Calculations on an ordered monolayer of the amine C10H6F17N (R-NH2 → RNH2*, R = 1H,1H,2H,2H-perfluorodecyl) on clean Ta(110) (3.26 molecules per nm², 1 per cell) with optB88-vdW on rev-vdW-DF2 geometries (remark: this kind of calculation missed its lab check; such changes were mostly too negative; noisy by about 0.05 eV) yield a work function shift ΔΦ on coating of -1.25 eV.
With HSE06-D3(BJ)//r²SCAN+rVV10 with a ωB97M-V cluster correction, we obtain for the etch step (*N)2(*NH)SiCl + HF(g) → (*N)2SiClF···*NH2 (HF adding across the Si-N back bond (to *NH)) on NH2/NH-terminated β-Si3N4(0001) (6.0 NH2/nm², 6.0 NH/nm²) (1.50 nm² cell) (remark: not checked against measurements) a reactant adsorption energy (negative if bound) of -0.77 eV.
Calculations on Ge (Fd-3m) doped with 1.56 at.% substitutional Ti (6.8×10²⁰ cm⁻³) (periodic array of neutral dopants, at the undoped r2SCAN lattice, no spin-orbit coupling, conduction band edge taken at L) with LAK on r²SCAN geometries (remark: the same calculation in HSE06 missed its lab check; other states lie between the host-like edges) yield a computed Δ(EC − EV) on doping for the host-like band edges of 0.208 eV.
With r²SCAN+rVV10//rev-vdW-DF2, we obtain for the reaction 5/2 HfSi(s) + SiHCl3(g) → 7/4 HfSi2(s) + 3/4 HfCl4(g) + 1/2 H2(g) (remark: this method missed its lab check, putting depositions too far uphill) an E_elec(products) − E_elec(reactants) of -0.71 eV, a reaction free energy ΔG(T = 200 °C, pi = 1 bar for each gas) of -0.92 eV, a reaction free energy ΔG(T = 300 °C, pi = 1 bar for each gas) of -0.95 eV and a reaction free energy ΔG(T = 400 °C, pi = 1 bar for each gas) of -0.99 eV.
Calculations on Co(EtCp)2 adsorbed on Si-terminated CoSi2(111) precovered with 2.7 N(CH3)2 per nm² (1.49 nm² cell) with RPBE//rev-vdW-DF2 (remark: the same calculation in rev-vdW-DF2 missed its lab check on clean surfaces) yield an adsorption energy E_ads (negative = bound) of 0.59 eV.
With RPBE//rev-vdW-DF2, we obtain for the elementary step *SiF3N(CH3)2 → *SiF2N(CH3)2 + *F on the Ni/Si-terminated (010) facet of NiSi in the cell setting with b < a < c (remark: not checked against measurements) a ΔE of reaction with adsorbates at infinite separation of -0.98 eV.
Calculations on silicon replacing aluminum complexed with interstitial nitrogen in wurtzite AlN in #186 (charge -1, spin 1/2, about C1 symmetry, nucleus: Al with 5 N at 1.92 to 2.08 Å, 2.94 Å from the atom with the most spin) with PBEsol on HSE06 geometries (remark: this charge is never the stable one; the isotropic part lacks core polarization) yield an a_iso(²⁷Al) of 33.9 MHz and a b(²⁷Al) = (A∥ − A_iso)/2 of 1.26 MHz.
Calculations on antisite carbon on the silicon sublattice complexed with a silicon vacancy defect in zinc-blende SiC (3C polytype, charge -1, spin 3/2, about Cs symmetry, nucleus: Si with 4 C at 1.83 to 1.91 Å, 5.13 Å from the atom with the most spin) with r²SCAN on HSE06 geometries yield a N↑ − N↓ in the atom's Voronoi cell of 0.003 electrons.
With transition-state theory with Eckart tunneling on r²SCAN-D4//ωB97X-D3(BJ), we obtain for the gas-phase ligand exchange Mo(CH2CHCH2)Cp(CO)2 + TiCl4 → MoCpCl(CO)2 + Ti(CH2CHCH2)Cl3 (remark: not checked against measurements) a log10 rate constant (cm3 molecule-1 s-1, 100 °C, high-P limit) of -37.5, a log10 rate constant (cm3 molecule-1 s-1, 200 °C, high-P limit) of -32.7, a log10 rate constant (cm3 molecule-1 s-1, 300 °C, high-P limit) of -29.6 and a log10 rate constant (cm3 molecule-1 s-1, 400 °C, high-P limit) of -27.4.
Calculations on manganese replacing gallium complexed with sulfur replacing nitrogen in wurtzite GaN in #186 (charge 0, spin 5/2, about Cs symmetry, nucleus: S with 3 Ga at 2.23 to 2.25 Å and 1 Mn at 2.33 Å, part of the defect, 2.33 Å from the atom with the most spin) with PBEsol on HSE06 geometries (remark: the isotropic part lacks core polarization) yield a ³³S Fermi contact hyperfine coupling of 6.83 MHz and a b(³³S) [A∥ = a + 2b] of 0.91 MHz.
With a mean-field microkinetic model on rev-vdW-DF2 (worse than guessing on published processes), we obtain for thermal ALD of TiSi2 on Si-terminated C49-TiSi2(021) (axes a < c < b) from TiF4, then SiH2I2 (doses: 10 Pa for 2 s then 100 Pa for 10 s, with 5 s purges) (remark: this model missed its lab check; some by-products' volatility is assumed; no growth of TiSi2; that may be false, as this functional puts deposition too far uphill) a net Si gain per ALD cycle at a substrate temperature of 100 °C of 0.0052 atoms/nm² and a net Ti gain per ALD cycle at a substrate temperature of 100 °C of 0.00 atoms/nm².
Calculations on the reaction SiH3CH3* → CH3* + SiH3* on Si-terminated MnP-type RhSi(011) (axes b < a < c) precovered with 10.1 F per nm² (1.58 nm² cell) with RPBE//rev-vdW-DF2 (remark: the layer has a lower arrangement that the search missed; the saddle has no imaginary mode on a rigid slab; the surface itself rearranges; counts from the reactant's rearranged layer; the top may be too high, as its layer is in a higher form than the reactant's; may include a further rebuilding of the surface; it binds differently on the clean surface) yield a change in transition-state energy from the clean surface, with both energies relative to the gas of -0.03 eV.
With LAK on r²SCAN geometries, we obtain for an O atom (bonded to 3 In; 3.56 Å from the defect) at an O vacancy with one H 3.6 Å away (charge -1; as H on metal; the missing O was bonded to 3 In and 1 Zn; the metals nearest to the vacant site are In at 1.7 Å, In at 2.0 Å, In at 2.3 Å, In at 3.5 Å and In at 3.9 Å) in amorphous oxide with a metal composition of In:Ga:Zn = 10:1:1 (remark: such values missed their lab check; a learned potential made the glass; it may ionize in a larger cell; metals trap two of the electrons, and in HSE06 such forms are almost never as stable as charge +1) a C_Q(¹⁷O) of -4.79 MHz.
With rev-vdW-DF2, we obtain for the band of the skeletal bend at CH bonded to two C and Hf (the lower in wavenumber of 2 such; 4 modes per cell) at the reacting site before the step O-Hf(C5H5)2Cl* + H2O → O-Hf(C5H5)2(OH)* + HCl (earlier: HfCp2Cl2 binds at O-H and loses Cl as HCl) on OH-terminated α-cristobalite SiO2(101) with 4.9 single Si-OH groups per nm² (1.6 nm² cell) (remark: such values missed their lab check in r2SCAN+rVV10) an intensity-weighted average harmonic wavenumber of 604 cm⁻¹.
Calculations on a freestanding 0.74 nm thick membrane with (111) surface orientation, made of Mo3Si in #223 (11 atomic layers, both faces Si-terminated) with RPBE on rescaled r²SCAN geometries (remark: not checked against measurements) yield an energy per atom relative to the bulk crystal at 0 K (excess atoms referenced to diamond-structure Si) of 0.583 eV/atom and a surface energy per nominal area at 0 K (excess atoms referenced to diamond-cubic Si) of 2.33 J/m².
Calculations on Mn-doped GaAs (F-43m, 6.9×10²⁰ cm⁻³, 3.12% of Ga sites substituted) (periodic array of neutral dopants, at the undoped r2SCAN lattice, site symmetry -43m, no spin-orbit coupling) with TASK on r²SCAN geometries (remark: not checked against measurements) yield a band centre of the minority-spin Mn d states in the conduction band above the VBM of 2.61 eV, a minimum energy of the minority-spin Mn d band within the conduction band, measured from the valence-band edge of 2.22 eV, an E_top of the minority-spin Mn d conduction-band level − E_VBM of 3.25 eV, a filling fraction of the minority-spin Mn d level resonant with the conduction band of 0.0 % and a fraction of the minority-spin Mn d conduction-band state localized on Mn of 43 %.
With RPBE//r²SCAN+rVV10, we obtain for the etch step (*Si)2(*SiH)Si• + IF5(g) → (*Si)2(*SiH)SiF + IF4(g) (the dangling bond taking F from IF5) on (2×1) Si(100) with one hydrogen atom chemisorbed on each atom of the surface dimers (1.18 nm² cell) (remark: r2SCAN+rVV10 missed its lab check on barriers; other bonds change too; semilocal DFT tends to lower or remove radicals' barriers) a reverse activation barrier with respect to the adsorbed final state of 2.71 eV and an overall activation energy (maximum energy rise from any state to any later state, desorption included) of 0.69 eV.
Calculations on a Ru atom (in C14H18Ru; bonded to H and 6 C, and to 3 Ru of the surface) of reacted Ru(EtCp)2 (rearranged) on clean Ru(0001) (coverage 0.99 per nm²) with RPBE ΔSCF on r²SCAN+rVV10 geometries (remark: its lab check passed, but had no case like this; other products may be lower; less sure for a transition metal in a compound) yield a Ru 3d5/2 core-level binding energy (CLBE, Fermi-level reference, aligned to one measured peak) of 280.01 eV and a Ru 3d5/2 BE shift from the substrate signal of 0.02 eV.
With PBEsol ΔSCF on r²SCAN+rVV10 geometries, we obtain for a surface O atom (bonded to 3 Mo, and to Zr of the adsorbate; 0.2 Å above the adsorbate-free surface's top heavy atom; one of 2 alike) beside reacted Zr(NEtMe)4 (split into C9H24N3Zr (on Mo and O) and C3H8N (on Mo)) on Mo(110), with half a layer of O in threefold hollows (2×1) (coverage 0.55 per nm²) (remark: its lab check passed, but had no case like this; other products may be lower) an O 1s core-level binding energy (CLBE, Fermi-level reference, aligned to one measured peak) of 530.76 eV.
Calculations on an O atom (bonded to 4 Zn; 3.38 Å from the defect) at an O vacancy (charge 0; the missing O was bonded to 4 Zn; nearest metals Zn at 1.7 Å, Zn at 1.8 Å, Zn at 1.9 Å, Zn at 2.1 Å and Zn at 3.2 Å) in amorphous In-Zn oxide (In:Zn = 1:5) with HSE06 on r²SCAN geometries (remark: such values missed their lab check; a learned potential made the glass; it may ionize in a larger cell; the sign means little, as η is near 1) yield a C_Q(¹⁷O) of 3.82 MHz.
With rev-vdW-DF2//r²SCAN+rVV10, we obtain for the reaction HF(g) → F(surface) + 1/2 H2(g) on initially clean W(100) after adsorption of 20.0 F atoms per nm² (0.80 nm² cell) (remark: r2SCAN+rVV10 missed its lab check; a rebuilt layer, which a real surface needn't reach; r2SCAN+rVV10's magnetism here may be an artefact) an avg. reaction energy, zero to current coverage of -1.11 eV.
With DD-PBE0 on r²SCAN geometries, we obtain for an extra Ru atom in amorphous Nb2O5 (charge +3, mean over cells) (remark: not checked against measurements; a learned potential made the glass; a lower path may be missing) an energy barrier to migrate 10 Å from the most stable site of 2.01 eV.
With PBEsol on r²SCAN geometries, we obtain for an extra Au atom in amorphous Ru70Ta30 (relaxed from the largest voids, mean over sites) (remark: the same calculation in r2SCAN missed its lab check; a learned potential made the glass; single hops understate the barrier to diffusion) a lowest hopping barrier (single jump) of 2.05 eV.
Calculations on the titanium interstitial in trigonal Te with hybrid DFT (HSE06) yield a minimum Ti–Te interatomic distance in charge state +3 of 2.78 angstrom.
With optB88-vdW//rev-vdW-DF2, we obtain for the surface step CH2CHCHCH* + O* → CH2CHCCH* + OH* on the (100) face of rhodium (remark: the same calculation in rev-vdW-DF2 missed its lab check) an Ea relative to separately adsorbed reactants of 1.31 eV.
With r²SCAN-D4//ωB97X-D3(BJ), we obtain for the gas-phase dissociative ionization e⁻ + TaCl4(hfac) → TaCl4⁺ + hfac + 2 e⁻ (hfac: hexafluoroacetylacetonato) (remark: not checked against measurements) a minimum energy thermochemically required for the reaction at 0 K of 11.33 eV.
With DFT (r2SCAN), we obtain for the iron interstitial in Ni3Si in #221 (remark: not checked against measurements; it pushes an atom of Ni off its site) a heat of solution of Fe from bulk iron of 4.13 eV.
With DD-PBE0, we obtain for an interstitial O2 in amorphous InGaZnO_x (In:Ga:Zn = 1:1:2) (remark: a learned potential made the glass; not checked against measurements; it may sooner change its charge at most sites; a lower hop is often missed; one hop doesn't show how mobile it is; the sites that gave a value needn't be typical) a standard deviation across sites next to voids of the minimum single-jump diffusion barrier of O2 (q = 0) of 0.48 eV.
With DFT (r2SCAN), we obtain for an O atom (neighbours Ga at 1.85 Å (which has 4 O), Ga at 1.87 Å (4 O), Ga at 2.04 Å (5 O); 2.33 Å from the defect) at interstitial H (charge -1; as H on metal; nearest metals Ga at 1.5 Å, Ga at 2.7 Å, Ga at 2.9 Å, In at 3.2 Å and Ga at 3.3 Å) in non-crystalline In-Ga oxide of metal composition In:Ga = 1:5 (remark: not checked against measurements; a learned potential made the glass; usually not the lowest form at this charge; includes a lasting rearrangement of the glass; without the cell's charged background, about 0.2 eV higher per unit of positive charge; with the core hole its sign may differ) an initial-state O 1s core-level binding energy shift relative to the O average in the defect-free film of -0.13 eV and a change in the atom's initial-state O 1s binding energy on introducing the defect of -0.73 eV.
Calculations on cobalt diffusing interstitially in rock-salt MgO (path: the lowest for long-range travel, charge +1) with DFT (r2SCAN) (remark: a rival form or path lies close; the supercell may bias an open shell's anisotropy; not checked against measurements) yield a dE_m/dε for in-plane biaxial strain, (001) plane (ε > 0 in tension, min. over orientations) of -227 meV/%, a dE_m/dε for in-plane biaxial strain, (001) plane (ε > 0 in tension, max. over orientations) of 98 meV/%, a lower limit over orientations of the slope of hopping barrier versus tensile strain, uniaxial loading along [110] of -151 meV/% and an upper limit over orientations of the slope of hopping barrier versus tensile strain, uniaxial loading along [110] of 72 meV/%.
Calculations on the band of the Hf-O stretch of OH bonded to two Hf (mixed with the Hf-F stretch of F bonded to Hf and W; the higher in wavenumber of 2 such; one mode per cell) at the reacting site after the step O-H* + WF6 → O-WF5* + HF on hydroxylated monoclinic HfO2(-111), with 2.3 terminal OH and 2.3 bridging OH per nm² (1.3 nm² cell) with r²SCAN+rVV10 (remark: other bonds also changed, which the equation doesn't show; the product may have lower forms) yield an average length of the stretching bonds of 2.093 angstrom and a Cartesian force constant of the bonded pair projected onto the bond axis of 7.9 eV/Å².
Calculations on the Sc-terminated ScSi(010) slab with Hf substituted at one Sc site 2.6 Å below the surface (axes c < a < b) with RPBE on rescaled rev-vdW-DF2 geometries (remark: the same calculation in rev-vdW-DF2 missed its lab check on pure metals; reference state: run without spin, though it may be magnetic) yield a seg. energy (ref. like site at depth 4.8 Å, negative favors this site) of 0.02 eV.